Simulation summary

GGA-PBEsol gives the (100) surface of SrCo2N2 (space group I4/mcm) (12.0 Å film) a work function φ of 3.43 eV.